DFT (r2SCAN) predicts that YB (yttrium boride) (P4/mmm) has a ⟨V_Bader⟩(Y) of 23.1 Å³ and a ⟨V_Bader⟩(B) of 13.9 Å³. DFT (r2SCAN) predicts that UNiSi (uranium nickel silicide) (Pnma) has a ⟨V_Bader⟩(U) of 20.0 Å³, a ⟨V_Bader⟩(Ni) of 13.9 Å³ and a ⟨V_Bader⟩(Si) of 16.7 Å³. DFT (r2SCAN) gives Ca3La (R-3m) a ⟨V_Bader⟩(Ca) of 34.0 Å³ and a ⟨V_Bader⟩(La) of 62.4 Å³. r²SCAN+rVV10 predicts that Cs2PbNp2Se6 (C2/m) has a ⟨V_Bader⟩(Cs) of 39.0 Å³, a ⟨V_Bader⟩(Pb) of 26.4 Å³, a ⟨V_Bader⟩(Np) of 20.6 Å³ and a ⟨V_Bader⟩(Se) of 37.8 Å³. DFT (r2SCAN) predicts that EuRh3C (europium rhodium carbide) (Pm-3m) has a ⟨V_Bader⟩(Eu) of 15.6 Å³, a ⟨V_Bader⟩(Rh) of 16.5 Å³ and a ⟨V_Bader⟩(C) of 8.0 Å³. DFT (r2SCAN) gives CaCuPuS3 (calcium copper plutonium sulfide) (Cmcm) a ⟨V_Bader⟩(Ca) of 14.1 Å³, a ⟨V_Bader⟩(Cu) of 13.1 Å³, a ⟨V_Bader⟩(Pu) of 19.8 Å³ and a ⟨V_Bader⟩(S) of 27.3 Å³. r²SCAN+U gives CePuI4 (Imma) a ⟨V_Bader⟩(Ce) of 25.5 Å³, a ⟨V_Bader⟩(Pu) of 25.8 Å³ and a ⟨V_Bader⟩(I) of 51.0 Å³. r²SCAN+rVV10 predicts that (O2)RhF5 (C2/m) has a ⟨V_Bader⟩(Rh) of 9.8 Å³, a ⟨V_Bader⟩(O) of 12.8 Å³ and a ⟨V_Bader⟩(F) of 14.1 Å³. DFT (r2SCAN) predicts that titanium (Cmcm) has a ⟨V_Bader⟩(Ti) of 17.3 Å³.